Simulation summary

Si(100)-(2×1), with one H on each dimer atom, etch step (*Si)2(*SiH)SiF + HF(g) + H2O(g) → (*Si)(*SiH)SiF2 + *SiH + H2O(g) (HF breaking the Si-Si back bond, with H2O as the proton's relay; biaxially strained by -2%), 1.14 nm² cell
functional: r2SCAN+rVV10
remark: this method missed its lab check on barriers; a higher saddle may lie on the way; the saddle covers only a later part of the step; the saddle covers only part of the step
reverse barrier from the adsorbed products: 1.49 eV